Simulation summary

Q: What does B3LYP-D4/C-PCM give for the first intermediate in the aqueous cleavage of the Si-Si bond of Si(OH)3-SiH3 (a cluster model of silicon) by OH⁻ (1 further explicit water, etchant at 1 mol/L, associative path; at this point: adduct)?
A: The interatomic distance r(Si-Si) for the bond to the departing group is 2.367 Å.

Q: What does B3LYP-D4/C-PCM give for the first intermediate in the aqueous cleavage of the Si-Si bond of SiF-Si at a corner of a ten-atom cage cut from silicon and capped with H, as on a (111) face (a cluster model of silicon) by F⁻ (3 further explicit waters, etchant at 1 mol/L, associative path; at this point: adduct)?
A: The interatomic distance r(Si-Si) for the bond to the departing group is 2.357 Å.

Task: estimate the B3LYP-D4/C-PCM result for the first transition state in the aqueous cleavage of the Si-Si bond of Si(OH)3-SiH3 (a cluster model of silicon) by HF with acetic acid (3 further explicit waters, etchant at 1 mol/L, its parts already together, associative path; at this point: Si-F forms).
Answer: interatomic distance r(Si-Si) for the bond to the departing group 2.330 Å, magnitude of the imaginary frequency ν‡ 118 cm⁻¹, length of the forming Si–F bond 2.323 Å and angle between the forming bond and the leaving-group bond 75 deg

Task: estimate the B3LYP-D4/C-PCM result for the first transition state in the aqueous oxidation of the Si-Si bond of SiF3-Si(SiH3)3 (a cluster model of silicon) by H2O2 (3 further explicit waters, etchant at 1 mol/L, multistep oxidation; at this point: Si-O forms and H transfer).
Answer: interatomic distance r(Si-Si) for the bond to the departing group 2.353 Å, magnitude of the imaginary frequency ν‡ 496 cm⁻¹, length of the forming Si–O bond 1.910 Å and angle between the forming bond and the leaving-group bond 88 deg

Q: What does B3LYP-D4/C-PCM give for the first intermediate in the aqueous cleavage of the Si-Si bond of Si(OH)-Si at a corner of a ten-atom cage cut from silicon and capped with H, as on a (111) face (a cluster model of silicon) by HF (3 further explicit waters, etchant at 1 mol/L, associative path; at this point: adduct)?
A: The interatomic distance r(Si-Si) for the bond to the departing group is 2.478 Å, the length of the new Si-F bond is 1.864 Å and the angle between the newly formed bond and the leaving-group bond is 173 deg.

Q: What does B3LYP-D4/C-PCM give for the third transition state in the aqueous cleavage of the Si-Si bond of Si(OH)-Si at a corner of a ten-atom cage cut from silicon and capped with H, as on a (111) face (a cluster model of silicon) by HF (3 further explicit waters, etchant at 1 mol/L, associative path; at this point: 2 H transfers)?
A: The interatomic distance r(Si-Si) for the bond to the departing group is 4.124 Å and the magnitude of the imaginary frequency ν‡ is 688 cm⁻¹.

Task: estimate the B3LYP-D4/C-PCM result for the second intermediate in the aqueous cleavage of the Si-Si bond of Si(GeH3)(SiH3)(OH)-SiH3 (a cluster model of SiGe) by F⁻ (3 further explicit waters, etchant at 1 mol/L, associative path; at this point: with the bond broken and a new group on the center).
Answer: interatomic distance r(Si-Si) for the bond to the departing group 4.121 Å, length of the new Si-F bond 1.646 Å and angle between the newly formed bond and the leaving-group bond 109 deg

Q: What does B3LYP-D4/C-PCM give for the second transition state in the aqueous cleavage of the Si-Si bond of Si(OH)3-SiH3 (a cluster model of silicon) by F⁻ (2 further explicit waters, etchant at 1 mol/L, associative path; at this point: Si-Si breaks)?
A: The interatomic distance r(Si-Si) for the bond to the departing group is 3.020 Å and the magnitude of the imaginary frequency ν‡ is 138 cm⁻¹.